DFT results

Task: estimate the r²SCAN result for F_i migration in pentatitanium trisilicide (Ti5Si3) in P6_3/mcm (top of the minimum-energy path for diffusion along [001], 3 Ti in the first coordination shell of F).
Answer: shortest F-Ti distance 2.02 Å, distance of F from the nearest ideal Ti site 1.86 Å and length of F's hop 2.56 Å